Computed values

* (0001)-oriented In7 Mg2 surface (space group No. 162): r²SCAN surface energy σ 0.5 J m-2
* Ni3Sn2 (space group Pnma), (100) surface, no spin: r²SCAN surface energy σ 1.5 J m-2
* (2-1-13)-oriented Al1 Ni4 Si3 surface (space group No. 146), NSP calculation: r²SCAN surface energy σ 1.2 J m-2
* CaPbZr2O6 (space group P1), (001) surface: r²SCAN (remark: may be polar) surface energy σ 1.1 J m-2
* (0 0 1)-oriented monoclinic strontium monoaluminate surface: r2SCAN+rVV10 surface energy σ 1.4 J m-2
* (10-14)-oriented Mg1 Sb4 Se7 surface (space group No. 164): r²SCAN surface energy σ 0.3 J m-2
* (11-26)-oriented Ca2 Hf7 O16 surface (space group No. 148): r²SCAN surface energy σ 1.3 J m-2
* (01-15)-oriented N3 Si2 Ti5 surface (space group No. 166): r²SCAN surface energy σ 1.9 J m-2
* BiSb3Se6 (space group R3m), (11-20) surface: r2SCAN+rVV10 surface energy σ 0.5 J m-2
* Zr2PTe (space group R3m), (01-15) surface: r²SCAN surface energy σ 0.8 J m-2
* (1 0 2)-oriented As4 In2 Sn1 Zn1 surface (space group No. 121): r²SCAN surface energy σ 0.6 J m-2
* (1 2 1)-oriented wurtzite-derived orthorhombic zinc tin nitride surface (space group No. 33): r²SCAN (remark: may be polar) surface energy σ 1.7 J m-2
* Cd3InAlO6 (space group R3m), (10-11) surface: r²SCAN (remark: may be polar) surface energy σ 0.9 J m-2
* MgPd2Sn2 (space group P-3m1), (01-11) surface: r²SCAN surface energy σ 0.9 J m-2
* (1 0 0)-oriented CaFe2O4-type BaLa$_2$O$_4$ surface: r²SCAN surface energy σ 0.8 J m-2
* (1 0 2)-oriented Zn1 Zr2 surface (space group No. 139): r2SCAN+rVV10 surface energy σ 2.0 J m-2
* boron subarsenide (B$_6$As), (10-11) surface: r²SCAN surface energy σ 2.2 J m-2
* (1 1 0)-oriented In2 Sn1 Te1 surface (space group No. 122): r2SCAN+rVV10 surface energy σ 0.5 J m-2
* (1 1 0)-oriented cubic perovskite strontium zirconium trioxide surface: r²SCAN surface energy σ 1.2 J m-2
* (0001)-oriented Al2 Si1 Te1 surface (space group No. 164): r2SCAN+rVV10 surface energy σ 0.1 J m-2
* (01-18)-oriented C3 N1 Nb2 Zr2 surface (space group No. 166): r²SCAN surface energy σ 1.6 J m-2
* (1 1 4)-oriented In3 Se4 surface (space group No. 121): r2SCAN+rVV10 surface energy σ 0.3 J m-2
* MgCdSeS (space group P3m1), (10-10) surface: r2SCAN+rVV10 surface energy σ 0.5 J m-2
* (1 1 6)-oriented chalcopyrite ZnGeSb$_2$ surface (space group No. 122): r2SCAN+rVV10 surface energy σ 0.7 J m-2
* Ag4TeS5 (space group I4/m), (112) surface: r2SCAN+rVV10 surface energy σ 0.6 J m-2
* (0 0 1)-oriented Fe6 Si1 Tc1 surface (space group No. 65): r²SCAN surface energy σ 2.3 J m-2
* Li5PSe4Cl2 (space group Cm), (021) surface: r2SCAN+rVV10 surface energy σ 0.4 J m-2
* (01-15)-oriented Cd1 Fe8 Mg3 surface (space group No. 160): r²SCAN surface energy σ 1.6 J m-2
* (1 1 0)-oriented Ag2 Ga1 In1 Se4 surface (space group No. 82): r2SCAN+rVV10 (remark: perhaps lowered by a distortion) surface energy σ 0.7 J m-2
* Sc2O2S (space group P63/mmc), (0001) surface: r²SCAN surface energy σ 1.0 J m-2
* Pd3AgBi (space group P21/m), (21-1) surface: r2SCAN+rVV10 surface energy σ 1.3 J m-2
* dibismuth tetroxide (BiO$_2$) (space group No. 15), (1 1 1) surface: r²SCAN surface energy σ 0.9 J m-2